An O atom (neighbours Zn at 2.05 Å (which has 4 O), In at 2.17 Å (5 O), In at 2.19 Å (3 O), In at 2.30 Å (6 O); 2.94 Å from the defect) at an O vacancy (charge 0; the missing O was bonded to 2 In and 1 Zn; nearest metals In at 1.8 Å, Zn at 2.2 Å, In at 2.5 Å, Ga at 3.3 Å and In at 3.6 Å) in InGaZnO4 (amorphous, low density, 4.75 g/cm³) was studied in LAK ΔSCF on r2SCAN geometries (remark: not checked against measurements; a learned potential made the glass; includes a lasting rearrangement of the glass), where its core-level O 1s binding-energy shift (relative to its element's mean in the defect-free film) equals 0.13 eV.